DFT results

Formula, Symmetry, Case, observed, Functional, Remark, Result
Nb₃As, Pm3̄n, -, "Nb3As (Ti3P type, P42/n): band gap 0 eV (a metal, no gap)", HISS, -, calculated energy gap 0.00 eV
RbBiSTe, R3m, -, -, evGW@r2SCAN, -, calculated E_g^dir 2.365 eV
Sc2SnO, R-3m, -, -, SevenNet-0 (machine-learned potential), -, "c44 48.81 GPa; Poisson's ratio (Voigt–Reuss–Hill average) 0.359; polycrystalline longitudinal sound velocity 5.747 km/s; speed of sound (shear waves, polycrystal) 2.698 km/s; Debye temperature (elastic) 351.6 K"
B₃N₂As, P3m1, 4 GPa, -, HISS, -, calculated energy gap 0.00 eV
zincblende magnesium telluride, -, -, "MgTe (phase not stated): zone-centre TO phonon 235 cm⁻¹ (300 K, Raman spectroscopy)", DFT-r2SCAN, without LO-TO splitting, top zone-centre optical mode 239 cm-1
Nb₄S₅Se₃, Cm, -, -, r2SCAN+D3(BJ)-ATM, -, calculated energy gap 0.00 eV
Nb₂PtPd, I4/mmm, -, -, N12, -, volume per atom 15.9 Å³ per atom
Na₂AlInH₈, Amm2, -, -, DFT-PBEsol, -, volume per atom 13.7 Å³ per atom
VNbWC3, I4mm, +1.5% uniaxial strain along [100], -, DFT-r2SCAN, -, calculated energy gap 0.00 eV
HfPdZn₂, F4̄3m, -, -, DFT-PBEsol, -, volume per atom 15.5 Å³ per atom
Al3NP2, Imm2, at 5 GPa, -, DFT-PBEsol, -, lowest ω_opt(Γ) (< 0 if imaginary) 124.5 cm-1
Cs₄AsI, R3̄m, -, -, DFT-r2SCAN, -, a-axis length 6.381 Å; c-axis length 30.10 Å; calculated density 3.442 g/cm^3; mean NN distance 3.641 Å; mean separation ⟨d⟩ between arsenic and its 8 closest neighbors 3.689 Å